formula  symmetry  theory  result
CdTcO4Br  C2/m  r²SCAN  Cd 4d electron count per atom (filled states) 9.9; centroid of the occupied Cd 4d PDOS (E<sub>VBM</sub> = 0) -7.04 eV; Tc 4d electron count per atom (filled states) 4.2; centroid of the occupied Tc 4d PDOS (E<sub>VBM</sub> = 0) -5.70 eV; O 2p electron count per atom (filled states) 4.7; centroid of the occupied O 2p PDOS (E<sub>VBM</sub> = 0) -3.44 eV
Pb<sub>3</sub>(XeF<sub>2</sub>)<sub>11</sub>(PF<sub>6</sub>)<sub>6</sub>  C2/m, #12  r2SCAN+rVV10  Xe 5p electron count per atom (filled states) 4.6; centroid of the occupied Xe 5p PDOS (E<sub>VBM</sub> = 0) -1.99 eV; F 2p electron count per atom (filled states) 5.5; centroid of the occupied F 2p PDOS (E<sub>VBM</sub> = 0) -2.63 eV
CsZn2In2F7  R32  r²SCAN  Cs 5p electron count per atom (filled states) 6.0; centroid of the occupied Cs 5p PDOS (E<sub>VBM</sub> = 0) -8.24 eV; Zn 3d electron count per atom (filled states) 9.9; centroid of the occupied Zn 3d PDOS (E<sub>VBM</sub> = 0) -6.09 eV; In 5s electron count per atom (filled states) 1.6; centroid of the occupied In 5s PDOS (E<sub>VBM</sub> = 0) -2.51 eV
ScZr<sub>4</sub>N<sub>4</sub>  I4/m, #87  r²SCAN  Sc 3d electron count per atom (filled states) 1.7; scandium 3d band centre (filled states only, Fermi level at zero) -2.48 eV; Zr 4d electron count per atom (filled states) 2.6; zirconium 4d band centre (filled states only, Fermi level at zero) -3.59 eV; N 2p electron count per atom (filled states) 4.1; nitrogen 2p band centre (filled states only, Fermi level at zero) -5.13 eV
AgMgBr<sub>3</sub>  P-31m, #162  r2SCAN+rVV10  Ag 4d electron count per atom (filled states) 9.9; centroid of the occupied Ag 4d PDOS (E<sub>VBM</sub> = 0) -2.12 eV; Br 4p electron count per atom (filled states) 5.6; centroid of the occupied Br 4p PDOS (E<sub>VBM</sub> = 0) -1.95 eV
Hf<sub>3</sub>Ir<sub>2</sub>Sn<sub>3</sub>  P-62m, #189  r²SCAN  Hf 5d electron count per atom (filled states) 3.1; hafnium 5d band centre (filled states only, Fermi level at zero) -3.18 eV; Ir 5d electron count per atom (filled states) 8.0; iridium 5d band centre (filled states only, Fermi level at zero) -3.40 eV; Sn 5s electron count per atom (filled states) 1.3; tin 5s band centre (filled states only, Fermi level at zero) -8.14 eV
LiNpVO<sub>6</sub>  P-1, #2  r2SCAN+U  O 2p electron count per atom (filled states) 4.6; centroid of the occupied O 2p PDOS (E<sub>VBM</sub> = 0) -2.41 eV
SrCaRh<sub>2</sub>In<sub>4</sub>  Amm2, #38  r²SCAN  Rh 4d electron count per atom (filled states) 8.6; rhodium 4d band centre (filled states only, Fermi level at zero) -1.99 eV; In 5s electron count per atom (filled states) 1.2; indium 5s band centre (filled states only, Fermi level at zero) -5.71 eV; In 5p electron count per atom (filled states) 2.3; indium 5p band centre (filled states only, Fermi level at zero) -2.57 eV
BaLaIn<sub>2</sub>Sn<sub>2</sub>  P-3m1, #164  r²SCAN  Sn 5p electron count per atom (filled states) 2.9; tin 5p band centre (filled states only, Fermi level at zero) -2.29 eV
C<sub>14</sub>H<sub>12</sub>N<sub>2</sub>NiO<sub>2</sub>  P2<sub>1</sub>/c, #14  r2SCAN+rVV10  C 2p electron count per atom (filled states) 2.7; centroid of the occupied C 2p PDOS (E<sub>VBM</sub> = 0) -5.66 eV; O 2p electron count per atom (filled states) 4.7; centroid of the occupied O 2p PDOS (E<sub>VBM</sub> = 0) -4.81 eV
Ba3OTe2  Pnma  r2SCAN+rVV10  Ba 5p electron count per atom (filled states) 5.9; centroid of the occupied Ba 5p PDOS (E<sub>VBM</sub> = 0) -12.13 eV; O 2p electron count per atom (filled states) 5.4; centroid of the occupied O 2p PDOS (E<sub>VBM</sub> = 0) -1.37 eV; Te 5s electron count per atom (filled states) 1.9; centroid of the occupied Te 5s PDOS (E<sub>VBM</sub> = 0) -9.30 eV
Rb<sub>2</sub>ThPuSe<sub>4</sub>  P2/m, #10  r2SCAN+rVV10  Rb 4p electron count per atom (filled states) 6.0; rubidium 4p band centre (filled states only, Fermi level at zero) -12.72 eV; Th 6d electron count per atom (filled states) 2.3; Th 5f electron count per atom (filled states) 0.6; thorium 5f band centre (filled states only, Fermi level at zero) -3.21 eV; Pu 6d electron count per atom (filled states) 1.8
Ta<sub>2</sub>Mn<sub>3</sub>Os  R-3m, #166  r²SCAN  Ta 5d electron count per atom (filled states) 4.1; tantalum 5d band centre (filled states only, Fermi level at zero) -2.44 eV; Mn 3d electron count per atom (filled states) 5.8; manganese 3d band centre (filled states only, Fermi level at zero) -2.37 eV; Os 5d electron count per atom (filled states) 7.0; osmium 5d band centre (filled states only, Fermi level at zero) -3.64 eV
double perovskite Ba<sub>2</sub>EuNbO<sub>6</sub>  Fm-3m, #225  r²SCAN  Nb 4d electron count per atom (filled states) 2.5; centroid of the occupied Nb 4d PDOS (E<sub>VBM</sub> = 0) -3.96 eV; O 2p electron count per atom (filled states) 5.0; centroid of the occupied O 2p PDOS (E<sub>VBM</sub> = 0) -2.41 eV
Hf2Ni2Rh4B  I4/mmm  r²SCAN  Hf 5d electron count per atom (filled states) 2.8; hafnium 5d band centre (filled states only, Fermi level at zero) -3.14 eV; Ni 3d electron count per atom (filled states) 8.8; nickel 3d band centre (filled states only, Fermi level at zero) -1.85 eV; Rh 4d electron count per atom (filled states) 8.3; rhodium 4d band centre (filled states only, Fermi level at zero) -3.01 eV
Zr<sub>6</sub>Fe<sub>2</sub>Au  Immm, #71  r²SCAN  Zr 4d electron count per atom (filled states) 3.1; zirconium 4d band centre (filled states only, Fermi level at zero) -1.67 eV; Fe 3d electron count per atom (filled states) 6.9; iron 3d band centre (filled states only, Fermi level at zero) -2.05 eV; Au 5d electron count per atom (filled states) 9.5; gold 5d band centre (filled states only, Fermi level at zero) -5.27 eV
ZrCoPdAl  F-43m, #216  r²SCAN  Zr 4d electron count per atom (filled states) 3.1; zirconium 4d band centre (filled states only, Fermi level at zero) -2.78 eV; Co 3d electron count per atom (filled states) 7.8; cobalt 3d band centre (filled states only, Fermi level at zero) -2.44 eV; Pd 4d electron count per atom (filled states) 9.2; palladium 4d band centre (filled states only, Fermi level at zero) -4.18 eV
C<sub>4</sub>H<sub>5</sub>O<sub>4</sub>NS  P-1, #2  r2SCAN+rVV10  N 2p electron count per atom (filled states) 4.0; centroid of the occupied N 2p PDOS (E<sub>VBM</sub> = 0) -5.30 eV; S 3p electron count per atom (filled states) 1.4; centroid of the occupied S 3p PDOS (E<sub>VBM</sub> = 0) -7.45 eV
Ti<sub>2</sub>MnNiRh<sub>2</sub>Al<sub>2</sub>  P-4m2, #115  r²SCAN  Rh 4d electron count per atom (filled states) 8.3; rhodium 4d band centre (filled states only, Fermi level at zero) -3.48 eV; Al 3p electron count per atom (filled states) 2.5; aluminum 3p band centre (filled states only, Fermi level at zero) -3.45 eV
pyrochlore Lu<sub>2</sub>V<sub>2</sub>O<sub>7</sub>  -  r2SCAN+U  O 2p electron count per atom (filled states) 4.9; centroid of the occupied O 2p PDOS (E<sub>VBM</sub> = 0) -3.61 eV
YPdAl4Ge2  R-3m  r²SCAN  Ge 4s electron count per atom (filled states) 1.3; germanium 4s band centre (filled states only, Fermi level at zero) -9.12 eV; Ge 4p electron count per atom (filled states) 3.2; germanium 4p band centre (filled states only, Fermi level at zero) -3.09 eV
HfNi<sub>5</sub>Si  P4/mmm, #123  r²SCAN  Hf 5d electron count per atom (filled states) 3.2; hafnium 5d band centre (filled states only, Fermi level at zero) -3.49 eV; Ni 3d electron count per atom (filled states) 8.9; nickel 3d band centre (filled states only, Fermi level at zero) -2.51 eV; Si 3p electron count per atom (filled states) 3.2; silicon 3p band centre (filled states only, Fermi level at zero) -4.69 eV
MgZrIn  Amm2, #38  r²SCAN  Zr 4d electron count per atom (filled states) 3.4; zirconium 4d band centre (filled states only, Fermi level at zero) -1.29 eV; In 5s electron count per atom (filled states) 1.3; indium 5s band centre (filled states only, Fermi level at zero) -5.79 eV; In 5p electron count per atom (filled states) 2.7; indium 5p band centre (filled states only, Fermi level at zero) -2.36 eV
Sc4Ti3O12  P-1  r²SCAN  Sc 3d electron count per atom (filled states) 1.2; centroid of the occupied Sc 3d PDOS (E<sub>VBM</sub> = 0) -2.70 eV; Ti 3d electron count per atom (filled states) 1.9; centroid of the occupied Ti 3d PDOS (E<sub>VBM</sub> = 0) -3.10 eV; O 2p electron count per atom (filled states) 4.9; centroid of the occupied O 2p PDOS (E<sub>VBM</sub> = 0) -2.23 eV
Y<sub>6</sub>CoBi<sub>2</sub>  P-62m, #189  r2SCAN+rVV10  Bi 6p electron count per atom (filled states) 3.8; bismuth 6p band centre (filled states only, Fermi level at zero) -3.01 eV
Fe<sub>2</sub>CoPt<sub>6</sub>  Fmmm, #69  r²SCAN  Fe 3d electron count per atom (filled states) 6.4; iron 3d band centre (filled states only, Fermi level at zero) -3.96 eV; Co 3d electron count per atom (filled states) 7.6; cobalt 3d band centre (filled states only, Fermi level at zero) -2.74 eV; Pt 5d electron count per atom (filled states) 9.0; platinum 5d band centre (filled states only, Fermi level at zero) -3.55 eV
Y<sub>4</sub>PtPTe<sub>2</sub>  P2/m, #10  r2SCAN+rVV10  Y 4d electron count per atom (filled states) 2.0; Pt 5d electron count per atom (filled states) 9.0; platinum 5d band centre (filled states only, Fermi level at zero) -3.68 eV; P 3p electron count per atom (filled states) 4.0; phosphorus 3p band centre (filled states only, Fermi level at zero) -3.06 eV; Te 5s electron count per atom (filled states) 1.7
Mn<sub>2</sub>IrGa  P4/mmm, #123  r²SCAN  Mn 3d electron count per atom (filled states) 5.6; manganese 3d band centre (filled states only, Fermi level at zero) -3.30 eV; Ir 5d electron count per atom (filled states) 8.2; iridium 5d band centre (filled states only, Fermi level at zero) -3.03 eV; Ga 4s electron count per atom (filled states) 1.3; gallium 4s band centre (filled states only, Fermi level at zero) -7.64 eV
Sr2SmSbO6  P21/c  r²SCAN  Sm 5d electron count per atom (filled states) 1.3; centroid of the occupied Sm 5d PDOS (E<sub>VBM</sub> = 0) -2.13 eV; Sb 5s electron count per atom (filled states) 0.7; centroid of the occupied Sb 5s PDOS (E<sub>VBM</sub> = 0) -6.95 eV; Sb 5p electron count per atom (filled states) 1.1; centroid of the occupied Sb 5p PDOS (E<sub>VBM</sub> = 0) -3.76 eV
TaVFe<sub>4</sub>  F-43m, #216  r²SCAN  Ta 5d electron count per atom (filled states) 4.1; tantalum 5d band centre (filled states only, Fermi level at zero) -2.78 eV; V 3d electron count per atom (filled states) 3.8; vanadium 3d band centre (filled states only, Fermi level at zero) -2.11 eV; Fe 3d electron count per atom (filled states) 6.8; iron 3d band centre (filled states only, Fermi level at zero) -2.68 eV
LaAuZnP2  P3m1  r²SCAN  La 5d electron count per atom (filled states) 2.1; La 4f electron count per atom (filled states) 0.2; centroid of the occupied La 4f PDOS (E<sub>VBM</sub> = 0) -2.40 eV; Au 5d electron count per atom (filled states) 9.6; centroid of the occupied Au 5d PDOS (E<sub>VBM</sub> = 0) -5.35 eV; Zn 3d electron count per atom (filled states) 10
Rb<sub>2</sub>Ti(PO<sub>4</sub>)<sub>2</sub>  P-3, #147  r²SCAN  Rb 4p electron count per atom (filled states) 6.0; centroid of the occupied Rb 4p PDOS (E<sub>VBM</sub> = 0) -8.59 eV; Ti 3d electron count per atom (filled states) 1.9; centroid of the occupied Ti 3d PDOS (E<sub>VBM</sub> = 0) -3.77 eV; P 3p electron count per atom (filled states) 1.0; centroid of the occupied P 3p PDOS (E<sub>VBM</sub> = 0) -4.76 eV